- diffusion of the interstitial Al along the Σ13 (510)[001] symmetric tilt grain boundary in rock-salt TiN: RPBE (remark: not checked against measurements) E$_{seg}$ relative to the same defect in bulk TiN (negative = bound) -7.52 eV